First-principles data

CdSiAsP [No. 9], at T = 600 K
functional: r2SCAN
phonon frequency at 50% of cumulative κ_lat (grain size 100 nm): 45 cm-1
phonon frequency at 90% of cumulative κ_lat (grain size 100 nm): 160 cm-1

InGeIrO6 [No. 163], at T = 600 K
functional: r2SCAN
phonon frequency at 50% of cumulative κ_lat (grain size 100 nm): 80 cm-1
phonon frequency at 90% of cumulative κ_lat (grain size 100 nm): 198 cm-1

YScIrO6 [No. 163], at T = 600 K
functional: r2SCAN
phonon frequency at 50% of cumulative κ_lat (grain size 100 nm): 67 cm-1
phonon frequency at 90% of cumulative κ_lat (grain size 100 nm): 195 cm-1

Nd3CuGeS7 [No. 173], at T = 300 K
functional: r2SCAN
phonon frequency at 50% of cumulative κ_lat (grain size 100 nm): 45 cm-1
phonon frequency at 90% of cumulative κ_lat (grain size 100 nm): 103 cm-1